We ran LDA on LiAlPBr (R3m) and found that its density of states within about 0.2 eV of the Fermi level is 0.313 states/eV per atom and its mean Fermi velocity is 2.486 10⁵ m/s. When FeSi-type ruthenium monosilicide (-0.75% (110) biaxial strain) is calculated with RPBE, the volume is 13 Å³/atom. When a sheet of Ga2SeS is calculated with HSE06@PBE (remark: doubtful), the ionization potential is 6.4 eV. When ordered Sn0.5Si1.5GeC (R3m) is calculated with rev-vdW-DF2, the lattice constant a is 3.165 Å, the lattice constant c is 44.71 Å, the density is 4.781 g/cm³ and the mean distance to the nearest neighbour is 2.148 Å. We ran PBE+U on Rb3Cr2F9 (P63/mmc) and found that its lattice constant a is 6.111 Å and its lattice constant c is 15.14 Å. When a sheet of WS2 (+3% uniaxial strain along a shortest lattice vector) is calculated with rSCAN, the electron affinity is 4.3 eV. When Zr3N4 (zirconium(IV) nitride) (I-43d) is calculated with PBEsol, the calculated smallest direct gap is 1.616 eV. When Zr3N4 (cubic Th3P4 type, I-43d) is measured, the band gap is 1.6 eV (direct; spectroscopy combined with theory, soft X-ray spectroscopy). We ran PBEsol on HfTi4V2N7 (R3m) and found that its density of states within about 0.4 eV of the Fermi level is 0.499 states/eV per atom. When ordered Hf0.5Zr0.5O2 (Cmmm) is calculated with PBE (remark: doubtful: it includes the strain energy of another functional's geometry), the formation energy is -3.5 eV/atom. When KPdS6I (P312) is calculated with PBEsol, the density is 3.217 g/cm³, the mean distance to the nearest neighbour is 2.451 Å, the lattice constant a is 6.124 Å, the lattice constant c is 7.387 Å and the mean distance from the Pd site to its 6 nearest neighbours is 2.338 Å. When MgSc2ZrO6 (P21/c) is calculated with PBEsol, the hole mass (harmonic mean over directions) is 0.996 m_e. When LiFeP (P4/nmm) (uniaxial strain ε = +1.5% along [001]) is calculated with LDA, the volume is 13 Å³/atom. We ran PBE on LiMg2Ag (Fm-3m) and found that its volume is 19 Å³/atom. We ran GFN1-xTB (tight binding) on Ge7C5 (R3) (remark: without LO-TO splitting) and found that its highest zone-center phonon is 852 cm-1. We ran PET-OMAD-S (machine-learned potential) on ordered Ba2NCl0.2Br0.8 (R-3m) (uniaxial strain ε = +2.25% along [11-20]) and found that its energy relative to the unstrained cell is 1.722 meV/atom and its uniaxial stress, positive in tension is 0.871 GPa. When PbBrI (P3m1) (+0.8% (0001) biaxial strain) is calculated with rev-vdW-DF2, the energy relative to the unstrained cell is 0.393 meV/atom and the mean in-plane stress, positive in tension is 0.217 GPa. When chromium gallium carbide MAX phase (uniaxial strain ε = -1.5% along [1-100]) is calculated with MACE-MPA-0 (machine-learned potential), the energy relative to the unstrained cell is 2.098 meV/atom and the uniaxial stress, positive in tension is -4.021 GPa. When La2ScYO6 (P21/c) is calculated with r²SCAN (remark: without LO-TO splitting), the highest zone-center phonon is 635 cm-1. We ran r²SCAN on δ-tungsten carbide (+0.5% (0001) biaxial strain) and found that its density of states within about 0.2 eV of the Fermi level is 0.135 states/eV per atom, its energy relative to the unstrained cell is 1.451 meV/atom and its mean in-plane stress, positive in tension is 4.461 GPa. We ran PBE on Zr3HfO8 (Amm2) (-3% uniaxial strain along [100], other dimensions held) and found that its hole mass (harmonic mean over directions) is 1.232 m_e, its energy relative to the unstrained cell is 12.33 meV/atom and its uniaxial stress, positive in tension is -11.31 GPa. When GeHgSTe (P4/mmm) is calculated with PBEsol (remark: without LO-TO splitting), the highest zone-center phonon is 160 cm-1. When CoNiGe2Si2 (R-3m) is calculated with PW91, the density of states within about 0.2 eV of the Fermi level is 0.253 states/eV per atom. When TiNiGeSi (Pm) (+1.6% equibiaxial strain in (001), other strain components zero) is calculated with PBE, the calculated band gap is 0.0 eV. We ran PBEsol on PdInSn (Amm2) and found that its mean Fermi velocity is 8.359 10⁵ m/s.